DFT results

| Formula | Symmetry | System | Theory | Remark | Result |
|---|---|---|---|---|---|
| vapor-phase conversion of RhCl(CO) into RhH(CH3O)Cl(CO) via CH3OH oxidative addition | - | - | PW6B95-D3(BJ)//ωB97X-D3(BJ) | the same calculation in ωB97M-V missed its lab check on transition metals' reaction enthalpies | H(products) − H(reactants) at 298 K -14.6 kJ/mol |
| Cu3Al | Pmmn | Cl on Cu's site, the 2b Cu site, with the a axis shorter than b | PBEsol + defect scattering theory | not checked against measurements | direction-averaged residual resistivity per atomic percent in the dilute limit 15.2 μΩ cm per at.% |